First-principles data

## AlAuTiZn (F-43m)
rev-vdW-DF2 results
near-Fermi-level density of states (DOS, window half-width ≈ 0.2 eV): 0.893 states/eV per atom
mean magnitude of the group velocity on the Fermi surface: 2.386 10⁵ m/s

## La3OY (Pm-3m), at 0.5 GPa
r²SCAN results
average volume per atom: 27.7 Å3/atom

## Li2CdGeSe2Te2 (Fmm2), +2% biaxial strain in the (010) plane
r²SCAN results
average volume per atom: 28.5 Å3/atom

## Lu2MoO6 (I-42m)
GGA-PBEsol results
bulk modulus K: 141 GPa

## Cs5F2H3 (C2/m), -1.2% biaxial strain in the (001) plane
PBE0-1/3 results
calculated band gap: 5.17 eV

## Cu2AlBiO6 (R3)
OFR2 results
net spin moment: 0.20 μ_B/atom

## AlAs2Ga2Sb (P3m1)
PET-OMat-S (machine-learned potential) results
C44: 29.87 GPa
ν_VRH: 0.246
empirically estimated Vickers hardness: 4.913 GPa
isotropic aggregate VP: 4.547 km/s
vt (polycrystal): 2.640 km/s
Debye temperature from elastic constants: 294.5 K

## BS (Fmm2)
HSE06+D3 results
calculated minimum vertical band gap: 4.275 eV

## AlNbO4 (P2/c)
OFR2 results
remark: doubtful
hole effective mass (harmonic mean over directions): 2.048 m₀

## AuCsS (Cmcm)
BEEF-vdW results
average volume per atom: 37.0 Å3/atom

## AlB2-type B2Cr (P6/mmm), +0.75% shear strain between [1-100] and [11-20]
r²SCAN results
average nearest-neighbor distance: 1.910 Å
shortest Cr–X distance (X in the first shell): 2.297 Å
longest Cr–X distance (X = first-shell neighbor): 2.306 Å

## Hf2SSe5Zr (P3m1)
TM results
electron effective mass m*: 0.51 m₀

## Cu4Mg3Y (P4/mmm)
OFR2 results
near-Fermi-level density of states (DOS, window half-width ≈ 0.2 eV): 0.479 states/eV per atom

## FH3K2Mg (Immm), at 1.5 GPa
PET-MAD-S 1.6+D3(BJ) (machine-learned potential) results
average volume per atom: 14.4 Å3/atom

## PbCdSTe (R3m)
GGA-PBEsol results
C13: 6.79 GPa
C33: 25.59 GPa
C44: 13.74 GPa
ν_VRH: 0.337
isotropic aggregate VP: 2.442 km/s
vt (polycrystal): 1.211 km/s

## BaCdPt2 (R-3m)
HSE results
near-Fermi-level density of states (DOS, window half-width ≈ 0.2 eV): 0.347 states/eV per atom
mean magnitude of the group velocity on the Fermi surface: 8.372 10⁵ m/s
Hill shear modulus: 25.30 GPa
VRH Young's modulus: 66.29 GPa
C11: 140.9 GPa
C12: 59.13 GPa

## LaLu3O6 (R3), on the lattice of LaY3O6
HSE results
calculated band gap: 5.48 eV

## Nb2Rh3Ti (P4/mmm)
GGA-PBEsol results
remark: without LO-TO splitting
highest phonon wavenumber at q = 0 (without LO–TO splitting): 283 cm-1

## AsGeTi (P4/nmm)
MS0 results
average volume per atom: 16.3 Å3/atom

## As2Ga2In5P5 (R3m), +1.5% biaxial strain in the (0001) plane, other dimensions held
GGA-PBEsol results
wavenumber of the lowest-lying optical phonon at the Brillouin zone centre (negative if imaginary): 29.94 cm-1

## AlCuPt2 (P4/mmm)
optPBE-vdW results
formation energy: -0.69 eV atom⁻¹

## CsO3RbSn2 (R-3m), at 1.5 GPa
r2SCAN-L results
calculated minimum vertical band gap: 1.149 eV

## C4HfMoSi2 (P3m1), -2% biaxial strain in the (0001) plane
HSE03 results
remark: doubtful: the average over energy may be far from the value at the Fermi level itself, and can even change the other way
near-Fermi-level density of states (DOS, window half-width ≈ 0.2 eV): 0.392 states/eV per atom

## CuS2Sn (Pmna)
r²SCAN results
theoretical density: 5.096 g/cm^3
average nearest-neighbor distance: 2.436 Å
lattice constant a: 6.851 Å
unit cell dimension b: 6.213 Å
unit-cell edge length c: 3.772 Å
mean distance between the tin site and the 4 closest atoms: 2.637 Å